Calculated properties

crystal; space group; system; method; remark; defect formation energy [eV]
Pb4SnS4Se; C2/m; neutral Sn-on-Pb antisite (next to 6 S), 30-atom cell, from the pure elements; DFT-LDA; doubtful: it includes the strain energy of another functional's geometry; 0.29
Cr1 Pd9 Ta2; P4/mmm; V_Pd^{×} (site 1 of 4), 24-atom cell, from the pure elements; GGA-PBEsol; -; 2.34
W5MoN6; P3m1; neutral N vacancy (site 3 of 6), 48-atom cell, from the pure elements; r²SCAN; -; 1.62
Ge6 Mo1 Zr2; C222; V_Mo^{×}, 36-atom cell, from the pure elements; rVV10; doubtful: it includes the strain energy of another functional's geometry; 1.95
Al1 Ge7 Zr4; C2; Al_Ge^{×} (site 5 of 5), 48-atom cell, from the pure elements; GAM; doubtful: it includes the strain energy of another functional's geometry; 0.24
Cr5 Mn1 Si2; P-4m2; V_Cr^{×} (site 1 of 2), 32-atom cell, from the pure elements; r²SCAN; doubtful; 1.17
La3 O3 Se1; R-3; La_i^{×}, 28-atom cell, from the pure elements; SevenNet-0 (machine-learned potential); doubtful; 2.93
Ag1 Mg6 Rh1; I4/mmm; V_Rh^{×}, 72-atom cell, from the pure elements; TM; doubtful: it includes the strain energy of another functional's geometry; 1.43
ordered CaIn0.5Ga0.5N; P4mm; H_i^{×}, 24-atom cell, from the pure elements; DFT-LDA; doubtful: it includes the strain energy of another functional's geometry; -0.63
Al4 Ir2 Ni1 Ru1; P4mm; V_Ir^{×} (8-fold site), 32-atom cell, from the pure elements; r²SCAN; -; 2.23
Au1 Sb3 Sn4; Pmn2_1; Sn_Au^{×}, 32-atom cell, from the pure elements; HSE; doubtful: it includes the strain energy of another functional's geometry; 1.49
Bi1 Cs1 Na2; Pmmn; V_Na^{×}, 32-atom cell, from the pure elements; HSE; doubtful: it includes the strain energy of another functional's geometry; 1.34
Cu2 Mg1 Sn1 Te4; P-42m; V_Sn^{×}, 32-atom cell, from the pure elements; GGA-PBEsol; -; 2.19
Al8 Fe4 Lu1; I4/mmm; C_i^{×}, 26-atom cell, from the pure elements; optB88-vdW; doubtful: it includes the strain energy of another functional's geometry; 1.59
Ga1 Mg3; R-3m; V_Mg^{×} (site 1 of 2), 32-atom cell, Mg-rich; PET-MAD-S 1.6 (machine-learned potential); -; 0.51
Fe1 In2 Rh4 Zn1; P4/mmm; V_Rh^{×}, 32-atom cell, from the pure elements; GGA-PBEsol; -; 1.14
Au1 Pd1 Sc1 Zn1; F-43m; Au_Pd^{×}, 32-atom cell, from the pure elements; GGA-PBEsol; -; 0.30
V2MoGe6; C222; neutral V-on-Ge antisite (next to 5 Ge, 3 Mo and 2 V), 36-atom cell, from the pure elements; GGA-PBEsol; -; 0.74
Sc8 Se1 Si3 Te4; R-3m; V_Sc^{×} (next to 1 Se, 2 Si and 3 Te), 32-atom cell, from the pure elements; r²SCAN; -; 2.94
As1 Rh1 Sr1; P6_3/mmc; Sr_i^{×}, 24-atom cell, from the pure elements; r²SCAN; -; 2.87
Co1 Cu1 Sc1 Sn1; F-43m; V_Co^{×}, 32-atom cell, from the pure elements; GGA-PBEsol; -; -0.01
Nb1 Te5; Cmcm; Nb_i^{×}, 36-atom cell, Nb-rich; HSE06+D3(BJ); doubtful: it includes the strain energy of another functional's geometry; -0.73
MgZn5S4Se2; Cm; neutral Se-on-Zn antisite (site 5 of 5), 24-atom cell, from the pure elements; r²SCAN; -; 4.19
Ni1 Sc1 Zn3; Pm-3m; Zn_Ni^{×}, 30-atom cell, from the pure elements; GGA-PBEsol; -; 0.23
ordered Cd0.4Zn0.6S0.2Te0.8; Cm; V_S^{×}, 40-atom cell, from the pure elements; AM05; doubtful: it includes the strain energy of another functional's geometry; 1.99
Ag2 Au1 In1; I4/mmm; V_Au^{×}, 36-atom cell, from the pure elements; r2SCAN+SOC; doubtful: it includes the strain energy of another functional's geometry; 0.78
Zr2TiMnS6; R3; neutral S vacancy (site 2 of 2), 30-atom cell, from the pure elements; GGA-PBEsol; -; 3.26
Cd1 Mg3 O6 Zn2; C222; V_Zn^{×}, 48-atom cell, from the pure elements; BLYP+D3; doubtful: it includes the strain energy of another functional's geometry; 6.62
Na2PdO3; C2/m; neutral Pd vacancy, 36-atom cell, from the pure elements; N12; doubtful: it includes the strain energy of another functional's geometry; 5.42
ordered Cs1.5Rb0.5Te; P-4m2; V_Cs^{×} (site 1 of 3), 24-atom cell, from the pure elements; SevenNet-l3i5+D3(BJ) (machine-learned potential); -; 2.02
Au1 Ba2 Cu1; Pmc2_1; V_Ba^{×} (next to 4 Au and 3 Cu), 32-atom cell, from the pure elements; HSE; doubtful: it includes the strain energy of another functional's geometry; 1.56
Ac1 Li2 Na1 P2; P-3m1; Li_Na^{×}, 54-atom cell, from the pure elements; GGA-PBEsol; -; -0.39